DFT results

crystal; case; functional; remark; result
Ru/Ru(10-15); 1.35 nm² surface supercell; rev-vdW-DF2; lies above a mixture of thinner and denser layers in rev-vdW-DF2; "work function at an adsorbate density of 3.0 nm⁻² 4.89 eV; q_Bader per adsorbate (average, 3.0 nm⁻²) -0.08 e; work function at an adsorbate density of 11.8 nm⁻² 5.00 eV; q_Bader per adsorbate (average, 11.8 nm⁻²) -0.04 e; work function at an adsorbate density of 14.8 nm⁻² 4.79 eV; q_Bader per adsorbate (average, 14.8 nm⁻²) -0.04 e"
CH2CHCHCH2 on Ir(111); 1.03 nm² surface supercell; rev-vdW-DF2; -; "work function at an adsorbate density of 1.0 nm⁻² 4.93 eV; q_Bader per adsorbate (average, 1.0 nm⁻²) -0.14 e; work function at an adsorbate density of 1.9 nm⁻² 4.53 eV; q_Bader per adsorbate (average, 1.9 nm⁻²) -0.25 e; work function at an adsorbate density of 2.9 nm⁻² 4.43 eV; q_Bader per adsorbate (average, 2.9 nm⁻²) -0.32 e"